Simulation summary

PBE run on 2H-TaS2 in P63/mmc, sheet, 2 layers finished: density of states within about 0.2 eV of the Fermi energy = 0.737 states/eV per atom
PBE run on orthorhombic Ti3MoN2 in Imm2 finished: density of states within about 0.2 eV of the Fermi energy = 0.700 states/eV per atom
r2SCAN run on HfSi, (100) film, about 14 Å thick finished: density of states within about 0.2 eV of the Fermi energy = 0.377 states/eV per atom
PBE run on trigonal CuZnSSe(11-20) surface in P3m1, 7.6-Å-thick slab finished: density of states within about 0.2 eV of the Fermi energy = 0.485 states/eV per atom
optB86b-vdW run on orthorhombic TiMo(100) surface in Cmmm, 11.1-Å-thick slab finished: density of states within about 0.2 eV of the Fermi energy = 1.380 states/eV per atom
r2SCAN run on trigonal Au2Cu in P-3m1 finished: density of states within about 0.2 eV of the Fermi energy = 0.274 states/eV per atom, mean Fermi speed = 12.04 10⁵ m/s
LDA run on C40 NbSi2(0001) surface in P6_422, 4.4-Å-thick slab finished: density of states within about 0.2 eV of the Fermi energy = 0.619 states/eV per atom
PBEsol run on PdNiIn3 in P3m1, (11-20) surface, 6.7 Å film (remark: doubtful) finished: density of states within about 0.2 eV of the Fermi energy = 0.549 states/eV per atom
PBEsol run on orthorhombic Ru2CoCu(110) surface in Pmmm, 6.3-Å-thick slab (remark: doubtful) finished: density of states within about 0.2 eV of the Fermi energy = 1.438 states/eV per atom
PBE run on trigonal HfTi2C3(10-10) surface in P-3m1, 5.5-Å-thick slab finished: density of states within about 0.2 eV of the Fermi energy = 0.734 states/eV per atom
r2SCAN run on NiCu6, (001) film, about 8 Å thick ({311} on the underlying cubic axes) finished: density of states within about 0.2 eV of the Fermi energy = 0.407 states/eV per atom
PBEsol run on B2 LaHg(110) surface, 13.8-Å-thick slab finished: density of states within about 0.2 eV of the Fermi energy = 1.340 states/eV per atom
PBEsol run on orthorhombic Hf2Mo2CN(100) surface in Cmmm, 3.5-Å-thick slab finished: density of states within about 0.2 eV of the Fermi energy = 0.878 states/eV per atom
PBEsol run on cubic NbAl12(001) surface in Im-3, 11.4-Å-thick slab finished: density of states within about 0.2 eV of the Fermi energy = 0.432 states/eV per atom
PBE run on orthorhombic PtNiGe2(100) surface in Pmn2_1, 7.3-Å-thick slab finished: density of states within about 0.2 eV of the Fermi energy = 0.516 states/eV per atom
AM05 run on hexagonal ordered TaAs0.5P0.5(11-20) surface in P-6m2, 8.3-Å-thick slab finished: density of states within about 0.2 eV of the Fermi energy = 0.452 states/eV per atom
PBEsol run on orthorhombic PtSi in Pnma, (001) surface, 12.0 Å film finished: density of states within about 0.2 eV of the Fermi energy = 0.303 states/eV per atom
PBEsol run on orthorhombic PtAgCuZn(110) surface in Pmm2, 8.9-Å-thick slab finished: density of states within about 0.2 eV of the Fermi energy = 0.360 states/eV per atom
PBEsol run on orthorhombic ZrPtSi2(010) surface in Pmn2_1, 11.5-Å-thick slab finished: density of states within about 0.2 eV of the Fermi energy = 0.468 states/eV per atom
LDA run on Nb2WMo in Cmmm, (010) surface, 4.5 Å film finished: density of states within about 0.2 eV of the Fermi energy = 1.059 states/eV per atom
PBEsol run on NiAl, (110) slab, thickness ≈ 12 Å, Pt substituted for the outermost Al finished: density of states within about 0.2 eV of the Fermi energy = 0.614 states/eV per atom
r2SCAN+rVV10 run on WTe2 in Pmn21, sheet, 3 layers finished: density of states within about 0.2 eV of the Fermi energy = 0.145 states/eV per atom
PBE run on cubic TiRuAgAl(110) surface in F-43m, 6.6-Å-thick slab finished: density of states within about 0.2 eV of the Fermi energy = 0.756 states/eV per atom
PBEsol run on AuBe in P213, (001) surface, 9.3 Å film finished: density of states within about 0.2 eV of the Fermi energy = 0.263 states/eV per atom
PBEsol run on NdO in Fm-3m, (001) surface, 5.0 Å film finished: density of states within about 0.2 eV of the Fermi energy = 6.349 states/eV per atom, near-E_F spin polarization = 97.31 %, largest local magnetic moment (spin contribution) = 3.487 μ_B
PBEsol run on monoclinic W5Mo2(110) surface in C2/m, 4.3-Å-thick slab finished: density of states within about 0.2 eV of the Fermi energy = 1.030 states/eV per atom
PBE run on orthorhombic ScVSi4 in F222 finished: density of states within about 0.2 eV of the Fermi energy = 0.436 states/eV per atom
PBE run on B2 CoAl(110) surface, 10.1-Å-thick slab finished: density of states within about 0.2 eV of the Fermi energy = 0.602 states/eV per atom
PBE+D3(BJ) run on Hf2SSe2Te in Pm, sheet, 1 layer (remark: doubtful) finished: density of states within about 0.2 eV of the Fermi energy = 0.102 states/eV per atom
PBEsol run on InC in P63/mmc, (0001) surface, 5.0 Å film finished: density of states within about 0.2 eV of the Fermi energy = 0.710 states/eV per atom
PBE+rVV10L run on orthorhombic Hf2TiCN2(010) surface in Imm2, 4.5-Å-thick slab finished: density of states within about 0.2 eV of the Fermi energy = 0.501 states/eV per atom
PBE run on SrAgNiAs2 in I-4m2 finished: density of states within about 0.2 eV of the Fermi energy = 0.372 states/eV per atom